crystal; symmetry; system; functional; result
ordered Ga2.5Al0.5NP2; Cm, no. 8; -; HSE03; "computed largest gap near EF 0.979 eV; computed E_LUMO − E_HOMO 0.979 eV"
CaFe2SiP; I4mm, no. 107; neutral Si vacancy (V(Si)), 25-atom cell, from the pure elements; SevenNet-0 (machine-learned potential); formation energy E_f 2.6 eV
Pb5SnS4Se2 (10-10) surface; P-3m1, no. 164; 10.9 Å film; PBEsol; surface energy per unit area 0.4 J m-2
Ta3Co4Ge2Si2; Immm, no. 71; -; HSE12s; computed bandgap energy 0.0 eV